Si(100)-p(2×2) (clean, buckled dimers), intact adsorbed EtOH, θ = 0.85 nm⁻² by r²SCAN on r²SCAN+rVV10 geometries => ΔE_vac (adsorbate-covered minus adsorbate-free surface) -0.92 eV
gas-phase dissociative electron attachment e⁻ + Si(OH)(OEt)3 → Si(OH)(OEt)2 + OEt⁻ by r²SCAN-D4//ωB97X-D3(BJ) (remark: not checked against measurements) => thermochemical threshold at 0 K 3.45 eV
gaseous FeCpEt(CO), name: carbonyl(cyclopentadienyl)(ethyl)iron by ωB97M-V//ωB97X-D3(BJ) (remark: a ground state's spin is unsure) => 2S+1 (ground state) 1
sublimation 1/2 Zr2(C6H18N4Si)2(NMe2)4(s) → ZrC10H30N6Si(g) (C6H18N4Si has SMILES CN(C)[Si]([N-2])(N(C)C)N(C)C), crystalline molecular solid, C2/c symmetry, primitive-cell Z = 2 by r²SCAN+rVV10//rev-vdW-DF2 (remark: the same calculation in rev-vdW-DF2 missed its lab check on differences between like compounds) => sublimation energy excluding zero-point and thermal contributions 299.5 kJ mol⁻¹, heat of sublimation at 298 K 296.0 kJ mol⁻¹
isolated system of one neutral copper atom and one neutral molybdenum atom, lowest electronic state identified by scalar-relativistic r²SCAN => energy separation of the two lowest-lying electronic configurations found at an internuclear distance of 1.4 Å 0.38 eV, energy separation of the two lowest-lying electronic configurations found at an internuclear distance of 1.5 Å 0.62 eV, energy separation of the two lowest-lying electronic configurations found at an internuclear distance of 1.6 Å 0.87 eV
H-transfer step from adsorbed Ir(CH2CHCH2) to the Ir(211) surface, Ir(CH2CHCH2)* → Ir(CH2CCH2)* + H* by harmonic transition-state theory on RPBE//rev-vdW-DF2 => decadic logarithm of the forward rate coefficient in s⁻¹ at 200 °C 5.0, decadic logarithm of the forward rate coefficient in s⁻¹ at 300 °C 6.4, decadic logarithm of the forward rate coefficient in s⁻¹ at 400 °C 7.4, common logarithm of the rate constant of the back reaction in s⁻¹ per site, at 300 °C and unit coverages 5.3
a free-standing (110) film of 8 cation layers cut from polar orthorhombic (Pca21) ZrO2, polar axis c, bare by HSE06 on r²SCAN+rVV10 geometries (remark: not checked against measurements; the k-mesh can miss a band edge) => mean ionization potential (IP) of the top and bottom surfaces 6.50 eV, electron affinity referenced to the mean vacuum level of the two surfaces 1.44 eV, theoretical electronic band gap (counting any surface states) 5.1 eV
RuAl(001)/KNbO3(001)/RuAl(001) capacitor (P4mm film, Ru-terminated electrodes) under short-circuit boundary conditions, 17 cation planes with NbO2 outermost, RuAl (structure type CsCl) strained to the film's in-plane cell, sharp-interface monodomain model, planes indexed across the film from the tail to the head of P by r²SCAN+rVV10 (remark: not checked against measurements; the electrode is strained by up to 5.8%) => DOS(EF) of cation plane 1 0.10 per eV per cation, DOS(EF) of cation plane 2 0.0043 per eV per cation, DOS(EF) of cation plane 3 0.0067 per eV per cation, DOS(EF) of cation plane 4 0.00013 per eV per cation, DOS(EF) of cation plane 5 0.00076 per eV per cation, DOS(EF) of cation plane 6 1.1e-05 per eV per cation
Ga(O2CH)⁺ formation via neutral loss of O2CH from Ga(O2CH)2⁺ in the gas phase by ωB97M-V//ωB97X-D3(BJ) (remark: not checked against measurements) => ΔE_diss(0 K) 4.58 eV
hydroxylated anatase TiO2(001) with 4.7×10¹⁴ cm⁻² terminal OH groups, reaction O-H* + HfCl4 → O-HfCl3* + HCl (first ligand exchange), cell cross-section 1.28 nm² parallel to the surface by HSE06-D3(BJ)//r²SCAN+rVV10 (remark: r2SCAN+rVV10 missed its lab check on barriers; a lower path may exist) => surface reaction barrier from the adsorbed reactant, E_act 0.73 eV, energy of the transition state above the separated reactants -0.82 eV, barrier for the back reaction of the adsorbed products 0.47 eV, overall energy barrier including desorption (largest rise from any state to a later one) 0.73 eV
wurtzite AlN (space group P63mc), H on N's site, charge -2, H relaxed off the site, like an interstitial beside a vacancy, no free-carrier scattering, 1e20 defects/cm³, averaged over directions by r²SCAN + T-matrix and Boltzmann transport (remark: this method missed its lab check on dopants that give free carriers; its structure depends on the supercell's size) => κL (300 K, defect mass perturbation only) 325 W m⁻¹ K⁻¹
bare Mo(110), reaction [C2H5S]* + Mo(CO)6 → [C2H5S]Mo(CO)5* + CO at a full inhibitor layer of ethanethiol (bound by EtSH → C2H5S* + ½ H2; 5.9 per nm²), less one molecule per cell,, 1.54 nm² cell, gas at 10 Pa by transition-state theory on r²SCAN+rVV10 (remark: not checked against measurements; from a constrained structure, not a true saddle; with estimated vibrations) => kB T² d ln k/dT for the reaction from the adsorbed state at 250 °C 0.94 eV, log₁₀ of the Arrhenius prefactor for the surface reaction starting from the adsorbed state, in s⁻¹, at 250 °C 10.4, lg(k/s⁻¹) for the reaction starting from the adsorbed state, 250 °C 1.4, log10 of the reaction probability at 250 °C -12.8